First-principles data

## C2N2S2Se (Pnma, No. 62)
HISS results
conduction-band effective mass: 0.78 m_e

## V9Nb2 (C2/m), at 3 GPa
r2SCAN results
cell volume per atom: 14 Å³/atom

## NaOTl (Pmmn, No. 59)
HSE06 results
remark: doubtful: it relaxed to a cell whose proportions differ from the given one's by over 8%
calculated minimum direct band gap: 2.207 eV
orientationally averaged effective hole mass (harmonic average): 1.231 m_e
arithmetic mean of the Voigt and Reuss shear moduli: 12.47 GPa
isotropic Young's modulus in the Voigt–Reuss–Hill (VRH) scheme: 30.76 GPa
Hill-averaged Poisson ratio: 0.233
v_L (polycrystal): 2.365 km/s

## Ti5Co2 (C2/c), at 15 GPa
LDA results
remark: doubtful: the average over energy may be far from the value at the Fermi level itself, and can even change the other way
DOS near E_F (about ±0.4 eV): 1.081 states/eV per atom